First-principles data

| Compound | System | Functional | Rise of the Cu (at 132.79 fs) [Å] | Rise of the Cu (at 178.99 fs) [Å] |
|---|---|---|---|---|
| H-modified Cu(111) (9.1 H nm⁻² added to the bare surface) | recoil ejection of Cu from the surface, out-of-plane outward kick to Cu, recoil energy 5.27 eV, surface bonds 9 Cu-Cu and 2 Cu-H, 0.93 Å below the highest atom, 0.66 nm² cell, T 0 K, one MD run | r2SCAN molecular dynamics | 3.52 | 4.00 |